MgCu8 [I4/mmm] | DFT (r2SCAN) | formation enthalpy -0.01 eV atom⁻¹
ZrMoSi4C6 [Pmm2] | hybrid DFT (HSE06) (remark: doubtful: it includes the strain energy of another functional's geometry) | formation enthalpy -0.02 eV atom⁻¹